Simulation summary

- Hf3GeN [Cmcm]: r²SCAN+rVV10 density 12.93 g/cc, E_hull (compound itself excluded from the hull) -18 meV atom⁻¹, cohesive energy (E_coh) 7.05 eV per atom, DOS(E_F) 0.40 per eV per atom
- Ca10V6O25 [#174]: DFT-r2SCAN density 3.13 g/cc, E_hull (compound itself excluded from the hull) -11 meV atom⁻¹, cohesive energy (E_coh) 6.02 eV per atom
- YWN2 [P-1]: DFT-r2SCAN density 10.57 g/cc, cohesive energy (E_coh) 6.47 eV per atom
- Ti5CN4 [#166]: optB86b-vdW density 5.34 g/cc, E_hull (compound itself excluded from the hull) 9 meV atom⁻¹, DOS(E_F) 0.40 per eV per atom
- Na5VO5 [#57]: DFT-r2SCAN density 2.72 g/cc, E_hull (compound itself excluded from the hull) -7 meV atom⁻¹, cohesive energy (E_coh) 4.29 eV per atom
- CoSn(PO4)2 [#11]: r²SCAN+U density 4.28 g/cc, E_hull (compound itself excluded from the hull) 34 meV atom⁻¹
- BaCoO2 [#152]: r²SCAN+U+rVV10 density 5.70 g/cc, E_hull (compound itself excluded from the hull) 13 meV atom⁻¹
- Ta4Tc [#87]: DFT-r2SCAN density 15.88 g/cc, E_hull (compound itself excluded from the hull) 17 meV atom⁻¹, cohesive energy (E_coh) 7.87 eV per atom, DOS(E_F) 0.76 per eV per atom
- SrTa4O11 [P6322]: r²SCAN+rVV10 density 7.87 g/cc, E_hull (compound itself excluded from the hull) -11 meV atom⁻¹, cohesive energy (E_coh) 7.43 eV per atom
- Ba(VO)2(PO4)2 [#14]: r²SCAN+U density 3.90 g/cc, E_hull (compound itself excluded from the hull) 6 meV atom⁻¹
- Ca2LuRuO6 [#14]: DFT-r2SCAN density 6.04 g/cc, E_hull (compound itself excluded from the hull) -9 meV atom⁻¹, cohesive energy (E_coh) 5.93 eV per atom
- Tb2PdO4 [#14]: DFT-r2SCAN density 8.73 g/cc, E_hull (compound itself excluded from the hull) 10 meV atom⁻¹
- K2P2S6 [#71]: r²SCAN+rVV10 density 2.19 g/cc, E_hull (compound itself excluded from the hull) -46 meV atom⁻¹, cohesive energy (E_coh) 3.54 eV per atom
- rhenium monosilicide (ReSi) [#198]: DFT-r2SCAN density 13.13 g/cc, E_hull (compound itself excluded from the hull) 52 meV atom⁻¹, cohesive energy (E_coh) 6.40 eV per atom, DOS(E_F) 0.62 per eV per atom [expt.: density 13.4 g/cm³ (FeSi type (B20))]
- AuSeO3 [#2]: r²SCAN+rVV10 density 7.07 g/cc, E_hull (compound itself excluded from the hull) 33 meV atom⁻¹, cohesive energy (E_coh) 3.51 eV per atom
- BaAg4Ge2 [R-3m]: DFT-r2SCAN density 7.64 g/cc, E_hull (compound itself excluded from the hull) 97 meV atom⁻¹, cohesive energy (E_coh) 3.21 eV per atom, DOS(E_F) 0.33 per eV per atom
- KSbSe2 [#2]: r²SCAN+rVV10 density 4.38 g/cc, E_hull (compound itself excluded from the hull) -19 meV atom⁻¹, cohesive energy (E_coh) 3.09 eV per atom
- Sr2TaN3 [C2/c]: DFT-r2SCAN density 6.20 g/cc, E_hull (compound itself excluded from the hull) -156 meV atom⁻¹, cohesive energy (E_coh) 5.68 eV per atom
- Er2TeO6 [P42/mnm]: DFT-HSE06 density 7.78 g/cc, E_hull (compound itself excluded from the hull) 59 meV atom⁻¹
- Sm5Zn [#63]: DFT-r2SCAN density 7.37 g/cc, DOS(E_F) 0.97 per eV per atom
- xenotime-type dysprosium arsenate: r²SCANh density 6.44 g/cc, E_hull (compound itself excluded from the hull) -248 meV atom⁻¹
- Mg4Rh7P6 [#229]: r²SCAN+rVV10 density 6.94 g/cc, E_hull (compound itself excluded from the hull) -16 meV atom⁻¹, cohesive energy (E_coh) 4.92 eV per atom, DOS(E_F) 0.26 per eV per atom
- CaCuAl4 [Cmcm]: r²SCAN+rVV10 density 3.30 g/cc, E_hull (compound itself excluded from the hull) 22 meV atom⁻¹, cohesive energy (E_coh) 3.83 eV per atom, DOS(E_F) 0.24 per eV per atom
- lithium samarium molybdate (LiSmMo2O8) [#82]: DFT-r2SCAN density 5.23 g/cc, E_hull (compound itself excluded from the hull) 6 meV atom⁻¹
- Sc2InC [P63/mmc]: DFT-r2SCAN density 4.85 g/cc, E_hull (compound itself excluded from the hull) 4 meV atom⁻¹, cohesive energy (E_coh) 5.20 eV per atom, DOS(E_F) 0.26 per eV per atom
- HgBiAs [#8]: r²SCAN+rVV10 density 9.63 g/cc, E_hull (compound itself excluded from the hull) 95 meV atom⁻¹, cohesive energy (E_coh) 2.03 eV per atom, DOS(E_F) 0.28 per eV per atom
- Mn4FeGa [#38]: DFT-r2SCAN density 7.12 g/cc, E_hull (compound itself excluded from the hull) 55 meV atom⁻¹, cohesive energy (E_coh) 3.46 eV per atom, DOS(E_F) 0.55 per eV per atom
- Bi4TeS2 [#166]: r²SCAN+D4 density 7.97 g/cc, E_hull (compound itself excluded from the hull) 64 meV atom⁻¹, DOS(E_F) 0.06 per eV per atom [expt.: density 8.1 g/cm³ (joseite A, natural mineral)]
- Ti4Zn3Al [#47]: DFT-PBEsol density 5.72 g/cc, E_hull (compound itself excluded from the hull) 3 meV atom⁻¹, DOS(E_F) 1.06 per eV per atom
- Y8ZrN6 [R-3]: DFT-r2SCAN density 5.48 g/cc, E_hull (compound itself excluded from the hull) 59 meV atom⁻¹, cohesive energy (E_coh) 6.01 eV per atom, DOS(E_F) 0.32 per eV per atom
- inverse spinel magnesium gallate [#74]: DFT-r2SCAN density 5.35 g/cc, E_hull (compound itself excluded from the hull) 6 meV atom⁻¹, cohesive energy (E_coh) 5.07 eV per atom [expt.: MgGa2O4 (spinel, Fd-3m): density 5.298 g/cm³ (X-ray density)]
- MoGeAs [#12]: DFT-r2SCAN density 8.00 g/cc, E_hull (compound itself excluded from the hull) 55 meV atom⁻¹, cohesive energy (E_coh) 4.29 eV per atom, DOS(E_F) 0.11 per eV per atom